SevenNet-l3i5 (machine-learned potential) run on Ta5CN4 in R-3m, 3 GPa finished: mean atomic volume = 10.8 A^3/atom